C15 TaV2 by HSEsol → electronic density of states near the Fermi level (within about 0.4 eV) 1.070 states/eV per atom
CuLa2NiPd in P2_1/m, no. 11 by DFT (r2SCAN) → E_f -0.4 eV atom⁻¹
Ga3NPAs in Imm2 by hybrid DFT (HSE06) → atomic volume 18 Å³/atom
Al5Ni2TaTi2 in P4/mbm, no. 127, (101) surface plane, 7.1 Å thick film by DFT (r2SCAN) → work function 4.1 eV